r²SCAN+rVV10 run on rubidium potassium thallium bromide Rb2K3TlBr6 (space group C2/m, no. 12) finished: calculated smallest direct gap including spin–orbit coupling (SOC) = 3.94 eV
r2SCAN meta-GGA run on intermetallic LaIrCuAl5 (space group Imm2, no. 44) finished: avg. Bader vol. (La) = 22.7 Å³, avg. Bader vol. (Ir) = 38.5 Å³, avg. Bader vol. (Cu) = 26.6 Å³, avg. Bader vol. (Al) = 11.3 Å³